Calculated properties

| compound | system | theory | remark | result |
|---|---|---|---|---|
| the reaction CHCO* → CHC* + O* on Rh(211) | - | RPBE//rev-vdW-DF2 | - | activation barrier from the adsorbed reactant 1.54 eV |
| the reaction Mo(CO)(NO)* → Mo(CO)* + NO* on Mo(111) | - | RPBE//rev-vdW-DF2 | only an estimate, as no saddle converged | activation barrier from the adsorbed reactant 0.57 eV |
| SiClI* → SiCl* + I* on the Si-terminated (10-11) surface of hexagonal MoSi2 | - | RPBE//rev-vdW-DF2 | the surface itself rearranges; the saddle has no imaginary mode on a rigid slab; the barrier may be too low, as DFT didn't follow the whole path | activation barrier from the adsorbed reactant 0.24 eV |
| the reaction TiCl4* → TiCl3* + Cl* on Si-terminated C54-TiSi2(111) precovered with 17.6 Ti per nm² | 1.36 nm² cell | optB88-vdW//rev-vdW-DF2 | the same calculation in rev-vdW-DF2 missed its lab check on clean surfaces' barriers; it may split as it lands; the program warned about an electronic state | activation barrier from the adsorbed reactant 0.16 eV |
| reaction IrCl* → Ir* + Cl* on Ir(111) precovered with 7.8 CO per nm² | 1.03 nm² cell | RPBE//rev-vdW-DF2 | the layer rearranges into a higher form than its reference, and a lower one may exist | activation barrier from the adsorbed reactant 1.87 eV; reverse activation barrier from the separately adsorbed products 0.74 eV; energy of the transition state less that on the clean surface, both relative to the gas 1.54 eV |
| breakdown of CCHC(C)O already adsorbed on ruthenium (10-11) into CHC* and CCO* | - | optB88-vdW//rev-vdW-DF2 | the same calculation in rev-vdW-DF2 missed its lab check | activation barrier from the adsorbed reactant 0.75 eV |
| CH3C(CH2)CH3* → CH3C(CH2)CH2* + H* on N/Ti-terminated TiN(100) | - | RPBE//rev-vdW-DF2 | the reactant is unbound in this method, so this means little | activation barrier from the adsorbed reactant 1.35 eV |
| H2* cracking to 2 atomic H* on a CoSi2(110) slab with an Co/Si mixed termination | - | optB88-vdW//rev-vdW-DF2 | the same calculation in rev-vdW-DF2 missed its lab check | activation barrier from the adsorbed reactant 0.25 eV; energy of the transition state relative to the gas-phase reactant -0.12 eV |